Calculated properties

H4FeO2Br2 [C2/m, no. 12] by HLE16 → largest atomic spin magnetic moment 3.594 μB